Calculated properties

| Formula | Space group | Method | Result |
|---|---|---|---|
| cesium potassium iron chloride CsK2FeCl5 | I4/mcm | HSE06 hybrid DFT | maximum absolute local magnetic moment on Fe (atomic-sphere integration) 3.49 μ_B |
| cesium palladium fluoride CsPd2F5 | Imma | r2SCAN meta-GGA | stiffness coefficient c44 22.8 GPa; stiffness coefficient c55 4.3 GPa; stiffness coefficient c66 13.0 GPa |
| Ce2O9As2 | Cmce | r2SCAN meta-GGA | average Ce Bader charge 2.52 e; average As Bader charge 2.87 e; average O Bader charge -1.20 e |
| LaIn3S6 | P21/m | r2SCAN shifted to the HSE06 gap | computed absorption onset energy minus bandgap 0.18 eV; photon energy at which the direct absorption coefficient reaches 10 μm⁻¹ 3.04 eV; coefficient of direct absorption for 589 nm light 1.0 per μm; ideal solar cell efficiency for a 0.5 μm thick absorber with direct absorption only 18.8 % |